DFT results

A15 Nb₃Si, -0.5% uniaxial strain along [110]
functional: PET-MAD-S 1.6 (machine-learned potential)
energy relative to the unstrained structure: 0.214 meV per atom
applied uniaxial stress (σ > 0 for tension): -0.850 GPa

PbCdSn₂Se₄ in Pmmm, +2.25% shear strain between [100] and [010]
functional: N12
energy relative to the unstrained structure: 0.548 meV per atom
shear stress: 0.315 GPa

ordered GaP₀.₂As₀.₂Sb₀.₆ in R3m, +1% uniaxial strain along [11-20]
functional: DFT (r2SCAN)
energy relative to the unstrained structure: 0.626 meV per atom
applied uniaxial stress (σ > 0 for tension): 0.829 GPa

HfSSe in P3m1, -2% biaxial strain in the (0001) plane
functional: rVV10
energy relative to the unstrained structure: 9.201 meV per atom
average of the two in-plane principal stresses (tension taken as positive): -3.122 GPa

lithium thioantimonate (Li₃SbS₄) in P4̄3m, +0.5% biaxial strain in the (001) plane
functional: r²SCAN+SOC
energy relative to the unstrained structure: 0.136 meV per atom
average of the two in-plane principal stresses (tension taken as positive): 0.200 GPa

In3AlP3As in Amm2, -2.4% biaxial strain in the (010) plane
functional: SCAN+rVV10
energy relative to the unstrained structure: 12.55 meV per atom
average of the two in-plane principal stresses (tension taken as positive): -3.220 GPa

ordered Hf₀.₅Zr₀.₅S₁.₅Te₀.₅ in Cm, -0.75% biaxial strain in the (100) plane
functional: r²SCAN+D3(BJ)
energy relative to the unstrained structure: 1.303 meV per atom
average of the two in-plane principal stresses (tension taken as positive): -1.061 GPa

antifluorite lithium oxide, -4.5% biaxial strain in the (110) plane, other dimensions held
functional: DFT (LDA)
energy relative to the unstrained structure: 25.61 meV per atom
average of the two in-plane principal stresses (tension taken as positive): -13.31 GPa